According to DFT-PBEsol, Au1 Cu2 Hg2 I8 Na1 (F222, orthorhombic) (remark: doubtful: it includes the strain energy of another functional's geometry) has a formation energy of -0.49 eV/atom.

According to DFT-PBE, fluorite-type AuGa2 has a formation energy of -0.26 eV/atom.

According to DFT-PBEsol, Ge3 N2 O3 (Cmcm, orthorhombic) has a formation energy of -0.90 eV/atom.

At the DFT-PBE level, VCrTe3 (R-3) shows a formation energy of -0.24 eV/atom.

At the DFT-PBEsol level, C1 Mo2 Si1 (Pmn21, orthorhombic) shows a formation energy of -0.16 eV/atom.

According to PET-OMat-S (machine-learned potential), Hf4Al2CN (P-3m1) has a formation energy of -0.92 eV/atom.

According to PET-MAD-S 1.6 (machine-learned potential), TaNb5P6 (Imm2) has a formation energy of -1.09 eV/atom.

At the DFT-PBE level, Br4 Cs2 Ge1 I2 Pb1 (I4/mmm, tetragonal) (remark: doubtful: it includes the strain energy of another functional's geometry) shows a formation energy of -1.23 eV/atom.

At the DFT-PBE level, MoPb2 (P6422) (remark: doubtful: it includes the strain energy of another functional's geometry) shows a formation energy of 0.74 eV/atom.

At the PET-OMAD-S (machine-learned potential) level, ζ-Nb4C3 shows a formation energy of -0.59 eV/atom.

According to DFT (LDA), Y2Sc3AlN6 (P3m1) has a formation energy of -2.02 eV/atom.

At the rev-vdW-DF2 level, Hf2 S2 Se6 Ti1 Zr1 (Cm, monoclinic) shows a formation energy of -1.39 eV/atom.